DFT results

spin-polarized r²SCAN+rVV10 on geometries relaxed without spin predicts that a shorted metal-ferroelectric-metal structure of Pca2_1 Hf0.5Zr0.5O2(001) with Ti-terminated TiN(111) as top and bottom electrodes (8 cation planes thick, ordered alloy, rock-salt TiN strained to fit the film, abrupt single-domain model, polarization counted from cubic fluorite, with Mo in place of the metal of the electrode's first plane at its top interface) (remark: not checked against measurements) has a [E(P↑) − E(P↓)]/A of -1.09 J m-2.